DFT results

Li2BeZnAs2 (lithium beryllium zinc arsenide) in P-4m2, no. 115 | r²SCAN | formation energy: -0.53 eV per atom
TlReO4 in I-42m | r²SCAN | formation energy: -1.62 eV per atom